| compound | symmetry | theory | formation energy [eV/atom] |
|---|---|---|---|
| CrVMgO4 | C2/c, #15 | PBE+U | -2.68 |
| Ag2AuSb | P3m1, #156 | RPBE | 0.11 |
| Ga3In2YSc3N9 | P31m, #157 | DFT-PBEsol | -0.89 |
| Ta2CuAgO6 | R32, #155 | DFT-PBEsol | -2.05 |